First-principles data

| Compound | Case | Theory | Remark | Result |
|---|---|---|---|---|
| bare rutile TiO2(110) | ordered monolayer of the alcohol C18H38O (R-OH → RO* + H*, R = octadecyl, H* on a surface anion) | optB88-vdW on rev-vdW-DF2 geometries | this kind of calculation missed its lab check; sensitive to the slab's thickness; at one density or more, not every molecule is bonded to the surface; at one density or more, protons moved, so the layer isn't quite the equation's product | packing density with the lowest energy per molecule (out of 2.61, 3.49 and 5.23) 3.49 molecules/nm² |
| clean cobalt (0001) surface | ordered monolayer of the thiol C11H22S (R-SH → RS* + ½ H2, R = undec-10-enyl) | optB88-vdW on rev-vdW-DF2 geometries | this kind of calculation missed its lab check | packing density with the lowest energy per molecule (out of 3.81, 4.76 and 5.44) 4.76 molecules/nm² |
| clean platinum (111) surface | ordered monolayer of the sulfonic acid C12H26O3S (R-SO3H → RSO3* + ½ H2, R = dodecyl) | r²SCAN+rVV10 on rev-vdW-DF2 geometries | this kind of calculation missed its lab check; at one density or more, includes a rearrangement of the surface | packing density with the lowest energy per molecule (out of 3.75, 4.28 and 5) 4.28 molecules/nm² |
| bare RuO2(110) | ordered monolayer of the phosphonic acid C6H7O3P (R-PO(OH)2 → RPO3H* + H*, R = phenyl, H* on a surface anion) | rev-vdW-DF2 | this kind of calculation missed its lab check; r2SCAN+rVV10's magnetism here may be an artefact; at one density or more, not every molecule is bonded to the surface; at one density or more, protons moved, so the layer isn't quite the equation's product; at one density or more, without spin, though the layer may be magnetic | packing density with the lowest energy per molecule (out of 2.55, 3.4 and 5.1) 2.55 molecules/nm² |
| clean titanium (0001) surface | ordered monolayer of the amine C18H39N (R-NH2 → RNH2*, R = octadecyl) | BEEF-vdW on rev-vdW-DF2 geometries | this kind of calculation missed its lab check; r2SCAN+rVV10's magnetism here may be an artefact; at one density or more, without spin, though the layer may be magnetic | packing density with the lowest energy per molecule (out of 3.85, 4.49 and 5.39) 3.85 molecules/nm² |
| hydroxylated α-Al2O3(0001), with 15.3 bridging OH per nm² | ordered monolayer of the silanetriol C11H24O3Si (O-H* + R-Si(OH)3 → O-Si(OH)2R* + H2O, R = undec-10-enyl) | optB88-vdW on rev-vdW-DF2 geometries | this kind of calculation missed its lab check; the silanes aren't cross-linked | packing density with the lowest energy per molecule (out of 3.41 and 5.11) 3.41 molecules/nm² |
| β-Ga2O3, clean (010) surface | ordered monolayer of the alcohol C18H38O (R-OH → RO* + H*, R = octadecyl, H* on a surface anion) | BEEF-vdW on rev-vdW-DF2 geometries | this kind of calculation missed its lab check; at one density or more, includes a rearrangement of the surface | packing density with the lowest energy per molecule (out of 1.46, 2.91 and 4.37) 1.46 molecules/nm² |
| bare GaN(10-10) | ordered monolayer of the thiol C10H5F17S (R-SH → RS* + H*, R = 1H,1H,2H,2H-perfluorodecyl, H* on a surface anion) | rev-vdW-DF2 | this kind of calculation missed its lab check | packing density with the lowest energy per molecule (out of 2.03, 2.43 and 3.04) 2.03 molecules/nm² |
| clean silver (111) surface | ordered monolayer of the phosphonic acid C12H24F3O3P (R-PO(OH)2 → RPO3H* + ½ H2, R = 12,12,12-trifluorododecyl) | BEEF-vdW on rev-vdW-DF2 geometries | this kind of calculation missed its lab check | packing density with the lowest energy per molecule (out of 3.47, 3.97 and 4.63) 3.47 molecules/nm² |
| adsorbate-free hexagonal-phase La2O3(0001) | ordered monolayer of the amine C6H7N (R-NH2 → RNH2*, R = phenyl) | r²SCAN+rVV10 on rev-vdW-DF2 geometries | this kind of calculation missed its lab check | packing density with the lowest energy per molecule (out of 2.99, 3.74 and 4.99) 2.99 molecules/nm² |
| bare tetragonal SrTiO3(001), TiO2-ended | ordered monolayer of the phosphonic acid C10H6F17O3P (R-PO(OH)2 → RPO3H* + H*, R = 1H,1H,2H,2H-perfluorodecyl, H* on a surface anion) | optB88-vdW on rev-vdW-DF2 geometries | this kind of calculation missed its lab check | packing density with the lowest energy per molecule (out of 1.65, 2.2 and 3.3) 3.30 molecules/nm² |
| clean rhodium (111) surface | ordered monolayer of the phosphonic acid C12H27O3P (R-PO(OH)2 → RPO3H* + ½ H2, R = dodecyl) | optB88-vdW on rev-vdW-DF2 geometries | this kind of calculation missed its lab check | packing density with the lowest energy per molecule (out of 3.22, 4.02 and 4.6) 4.60 molecules/nm² |
| clean ruthenium (0001) surface | ordered monolayer of the phosphonic acid C6H6F9O3P (R-PO(OH)2 → RPO3H* + ½ H2, R = 1H,1H,2H,2H-perfluorohexyl) | BEEF-vdW on rev-vdW-DF2 geometries | this kind of calculation missed its lab check | packing density with the lowest energy per molecule (out of 2.27, 2.65 and 3.17) 3.17 molecules/nm² |
| bare CoSi2(111), ending in a Si-Co-Si trilayer | ordered monolayer of the thiol C6H6S (R-SH → RS* + ½ H2, R = phenyl) | rev-vdW-DF2 | this kind of calculation missed its lab check | packing density with the lowest energy per molecule (out of 3.28 and 4.1) 3.28 molecules/nm² |
| bare monoclinic WO3(001) | ordered monolayer of the phosphonic acid C6H6F9O3P (R-PO(OH)2 → RPO3H* + H*, R = 1H,1H,2H,2H-perfluorohexyl, H* on a surface anion) | r²SCAN+rVV10 on rev-vdW-DF2 geometries | this kind of calculation missed its lab check; at one density or more, protons moved, so the layer isn't quite the equation's product | packing density with the lowest energy per molecule (out of 1.84 and 3.69) 1.84 molecules/nm² |
| adsorbate-free wurtzite-structure ZnO(10-10) | ordered monolayer of the amine C12H27N (R-NH2 → RNH2*, R = dodecyl) | r²SCAN+rVV10 on rev-vdW-DF2 geometries | this kind of calculation missed its lab check | packing density with the lowest energy per molecule (out of 2.98, 3.98 and 4.47) 2.98 molecules/nm² |
| unfunctionalized TiC(100) | ordered monolayer of the thiol C18H38S (R-SH → RS* + ½ H2, R = octadecyl) | r²SCAN+rVV10 on rev-vdW-DF2 geometries | this kind of calculation missed its lab check | packing density with the lowest energy per molecule (out of 3.57, 4.29 and 5.36) 3.57 molecules/nm² |
| bare Ir(111) | ordered monolayer of the alcohol C18H38O (R-OH → RO* + ½ H2, R = octadecyl) | optB88-vdW on rev-vdW-DF2 geometries | this kind of calculation missed its lab check | packing density with the lowest energy per molecule (out of 3.93, 4.49 and 5.24) 3.93 molecules/nm² |
| bare Ta(110) | ordered monolayer of the thiol C11H22S (R-SH → RS* + ½ H2, R = undec-10-enyl) | rev-vdW-DF2 | this kind of calculation missed its lab check | packing density with the lowest energy per molecule (out of 3.72, 4.35 and 5.21) 3.72 molecules/nm² |
| clean nickel (111) surface | ordered monolayer of the phosphonic acid C2H7O3P (R-PO(OH)2 → RPO3H* + ½ H2, R = ethyl) | rev-vdW-DF2 | this kind of calculation missed its lab check | packing density with the lowest energy per molecule (out of 3.21, 3.85 and 4.81) 4.81 molecules/nm² |
| clean copper (100) surface | ordered monolayer of the phosphonic acid C2H7O3P (R-PO(OH)2 → RPO3H* + ½ H2, R = ethyl) | optB88-vdW on rev-vdW-DF2 geometries | this kind of calculation missed its lab check; at one density or more, a proton has passed between the heads, so the equation gives their average form | packing density with the lowest energy per molecule (out of 3.94, 4.51 and 5.26) 4.51 molecules/nm² |
| bare θ-TaN(0001), ending in Ta | ordered monolayer of the phosphonic acid C8H19O3P (R-PO(OH)2 → RPO3H* + ½ H2, R = octyl) | optB88-vdW on rev-vdW-DF2 geometries | this kind of calculation missed its lab check; at one density or more, a head's P has sunk onto the metal, so it's no plain phosphonate; at one density or more, a packing that reacted further is lower, so the layer may not last; at one density or more, a proton has passed between the heads, so the equation gives their average form | packing density with the lowest energy per molecule (out of 3.36, 3.84 and 4.48) 3.84 molecules/nm² |
| α-quartz SiO2(0001) surface with a geminal silanol density of 9.7 nm⁻² | ordered monolayer of the silanetriol C7H10O3Si (O-H* + R-Si(OH)3 → O-Si(OH)2R* + H2O, R = benzyl) | optB88-vdW on rev-vdW-DF2 geometries | this kind of calculation missed its lab check; the silanes aren't cross-linked; at one density or more, includes a rearrangement of the surface | packing density with the lowest energy per molecule (out of 3.25 and 4.87) 4.87 molecules/nm² |
| unfunctionalized AlN(10-10) | ordered monolayer of the phosphonic acid C6H2F5O3P (R-PO(OH)2 → RPO3H* + H*, R = pentafluorophenyl, H* on a surface anion) | rev-vdW-DF2 | this kind of calculation missed its lab check; at one density or more, protons moved, so the layer isn't quite the equation's product; at one density or more, the molecules pull a cation off the surface, and may etch it | packing density with the lowest energy per molecule (out of 2.59, 3.24 and 4.32) 3.24 molecules/nm² |
| unfunctionalized RuAl(110) | ordered monolayer of the carboxylic acid C19H38O2 (R-COOH → RCOO* + ½ H2, R = octadecyl) | rev-vdW-DF2 | this kind of calculation missed its lab check; r2SCAN+rVV10's magnetism here may be an artefact | packing density with the lowest energy per molecule (out of 3.19, 3.99 and 5.32) 5.32 molecules/nm² |
| clean aluminum (111) surface | ordered monolayer of the amine C8H19N (R-NH2 → RNH2*, R = octyl) | rev-vdW-DF2 | this kind of calculation missed its lab check | packing density with the lowest energy per molecule (out of 3.63, 4.15 and 4.84) 3.63 molecules/nm² |
| (0001) face of 4H-SiC fully covered with OH, one on each surface Si atom | ordered monolayer of the silanetriol C7H10O3Si (O-H* + R-Si(OH)3 → O-Si(OH)2R* + H2O, R = benzyl) | optB88-vdW on rev-vdW-DF2 geometries | this kind of calculation missed its lab check; on the hexagonally stacked one of this polytype's two terraces; the silanes aren't cross-linked | packing density with the lowest energy per molecule (out of 3.49, 4.07 and 4.88) 3.49 molecules/nm² |
| hydroxylated monoclinic HfO2(-111) with terminal and bridging OH densities of 2.3 and 2.3 nm⁻² respectively | ordered monolayer of the silanetriol C4H12O3Si (O-H* + R-Si(OH)3 → O-Si(OH)2R* + H2O, R = butyl) | r²SCAN+rVV10 on rev-vdW-DF2 geometries | this kind of calculation missed its lab check; the silanes aren't cross-linked; at one density or more, protons moved, so the layer isn't quite the equation's product; at one density or more, includes a rearrangement of the surface | packing density with the lowest energy per molecule (out of 2.29 and 4.58) 2.29 molecules/nm² |
| clean tungsten (110) surface | ordered monolayer of the carboxylic acid C11H5F17O2 (R-COOH → RCOO* + ½ H2, R = 1H,1H,2H,2H-perfluorodecyl) | BEEF-vdW on rev-vdW-DF2 geometries | this kind of calculation missed its lab check; at one density or more, a carboxylate has bent over, and binds through its carbon too | packing density with the lowest energy per molecule (out of 2.36, 2.83 and 3.54) 3.54 molecules/nm² |
| bare WC(0001), ending in W | ordered monolayer of the phosphonic acid C18H39O3P (R-PO(OH)2 → RPO3H* + ½ H2, R = octadecyl) | BEEF-vdW on rev-vdW-DF2 geometries | this kind of calculation missed its lab check | packing density with the lowest energy per molecule (out of 3.42, 3.9 and 4.55) 4.55 molecules/nm² |
| bare β-Mo2N(001) | ordered monolayer of the thiol C4H10S (R-SH → RS* + ½ H2, R = butyl) | r²SCAN+rVV10 on rev-vdW-DF2 geometries | this kind of calculation missed its lab check; r2SCAN+rVV10's magnetism here may be an artefact | packing density with the lowest energy per molecule (out of 3.69 and 5.54) 3.69 molecules/nm² |
| unfunctionalized TiN(100) | ordered monolayer of C6H6O (R-OH → RO* + ½ H2, R = phenyl) | r²SCAN+rVV10 on rev-vdW-DF2 geometries | this kind of calculation missed its lab check; at one density or more, a ring has leant over, and binds through its carbons | packing density with the lowest energy per molecule (out of 3.2, 3.74 and 4.48) 3.20 molecules/nm² |